SF6 adsorbed on Si(111), with one Cl on each top Si atom, coverage 0.87 per nm², intact by r2SCAN+rVV10 -> shortest nonbonded distance from adsorbate F to surface Cl 3.33 Å, largest change in S-F bond length on adsorption 0.001 Å